{"compound": "antiperovskite Co3SnC", "method": "r2SCAN", "highest magnetic moment on any atom [μ_B]": 0.97, "volume magnetization μ0M [T]": 0.60, "abs((N_↑ − N_↓)/(N_↑ + N_↓)) at EF [%]": 43, "energy gain of the FM state over the most stable alternative spin configuration [meV per magnetic atom]": 46}
{"compound": "Co2 Li1 Ta1", "space_group": "No. 225", "method": "r2SCAN", "highest magnetic moment on any atom [μ_B]": 1.17, "volume magnetization μ0M [T]": 0.00, "abs((N_↑ − N_↓)/(N_↑ + N_↓)) at EF [%]": 0.00, "energy gain of the FM state over the most stable alternative spin configuration [meV per magnetic atom]": -70}